Computed values

When sanguite (KCuCl3) (space group P21/c) is calculated with vdW-DF2 (remark: not the ground state; doubtful: it includes the strain energy of another functional's geometry), the formation energy is -1.3 eV per atom. Experiment gives it a formation enthalpy of -667 kJ/mol (single crystal, 298.15 K).
We ran rev-vdW-DF2 on a 2D slab of HfMo2O8 (hafnium molybdate) (space group P-3m1) (1 layer thick) and found that its ionization energy is 9.0 eV.
When a (11-20) slab of TiTa2NbMo4 (space group R-3m) (slab thickness = 9.0 Å) is calculated with HSE12, the computed band gap is 0.0 eV.
We ran WC on KSrBi (space group P6_3/mmc) and found that its volume is 36 Å³ per atom.
When ZnTa2O6 (space group P42/mnm) is calculated with DD-PBE0+SOC, the computed widest gap near the Fermi level is 4.781 eV and the computed gap between filled and empty levels is 4.781 eV. Experiment gives ZnTa2O6 (Pbcn) a band gap of 4.36 eV.
We ran DFT (PBEsol) on Ti3Ta2C4 (space group C2/m) and found that its formation energy is -0.9 eV per atom.
We ran DFT (r2SCAN) on vanadium substituting for Co in CsCl-type cobalt monosilicide (space group Pm-3m) (1 out of 16) and found that its lattice constant a is 2.769 Å, its mean distance from the doped site to its 8 nearest neighbours is 2.406 Å and its change in volume per atom is 0.635 %.
When a (010) slab of Al6PAs5 (space group Cm) (slab thickness = 18.0 Å) is calculated with DFT (PBEsol), the mean distance to the nearest neighbour is 2.417 Å, the distance between the film's outermost nuclei is 16.47 Å and the shortest distance between two atoms is 2.354 Å.
When K8Na3Tl13 (space group R-3m) is calculated with r2SCAN+SOC, the density of states within about 0.4 eV of the Fermi level is 0.335 states/eV per atom.
When Pb2CdI6 (space group P-31m) is calculated with rev-vdW-DF2, the volume is 41 Å³ per atom.
We ran DFT (PBEsol) on a (010) slab of GaS (gallium(II) sulfide) (space group Pnnm) (slab thickness = 9.3 Å) and found that its surface energy is 1.0 J/m².
When a (100) slab of AgAl (space group P4/mmm) (slab thickness = 12.8 Å) is calculated with DFT (PBEsol), the surface energy is 1.1 J/m².